{"compound": "trigonal TiMoSe₃Te", "space_group": "P3m1", "system": "neutral tellurium-on-titanium antisite defect, 24 atoms per supercell", "method": "HSE06+D3(BJ)", "average DOS within approximately ±0.4 eV of the Fermi level [states/eV per atom]": 0.147}
{"compound": "LiVSe2", "space_group": "R3m", "system": "Sn substituting for V, 1 in 7", "method": "SevenNet-l3i5 (machine-learned potential)", "substitution energy [eV]": 1.90}